Calculated properties

orthorhombic In2AlBAs4 (space group Amm2, #38), biaxially strained by +0.75% in the (001) plane by MACE-MPA-0+D3(BJ) (machine-learned potential) → energy relative to the unstrained cell 0.580 meV/atom, mean in-plane stress, positive in tension 0.537 GPa
HfSnO4 (space group Cmmm), +1% biaxial strain in the (001) plane, other dimensions held by SevenNet-0 (machine-learned potential) → energy relative to the unstrained cell 2.937 meV/atom, mean in-plane stress, positive in tension 3.610 GPa
monoclinic CdN6 (space group C2, #5), +1.2% uniaxial strain parallel to [100] by LDA → energy relative to the unstrained cell 0.214 meV/atom, uniaxial stress, positive in tension 0.458 GPa
dolomite-type SrMgC2O6, biaxially strained by -2% in the (0001) plane by r2SCAN+D3(BJ) → energy relative to the unstrained cell 5.700 meV/atom, mean in-plane stress, positive in tension -4.021 GPa
monoclinic In2PbGeTe2 (space group Cm, #8), biaxially strained by +1% in the (001) plane by LDA → energy relative to the unstrained cell 1.593 meV/atom, mean in-plane stress, positive in tension 0.717 GPa
tetragonal BaSrCa2Sb2O (space group I4mm, #107), biaxially strained by -1.2% in the (001) plane by rSCAN → energy relative to the unstrained cell 3.067 meV/atom, mean in-plane stress, positive in tension -1.348 GPa
rhombohedral SrNiAuCd (space group R3m, #160), biaxially strained by +4.5% in the (11-20) plane by SevenNet-l3i5 (machine-learned potential) → energy relative to the unstrained cell 19.49 meV/atom, mean in-plane stress, positive in tension 2.725 GPa
monoclinic InSe (space group C2/m, #12), -3% uniaxial strain parallel to [001] by rVV10 (remark: doubtful: it relaxed to a cell whose proportions differ from the given one's by over 8%) → energy relative to the unstrained cell 0.936 meV/atom, uniaxial stress, positive in tension -0.374 GPa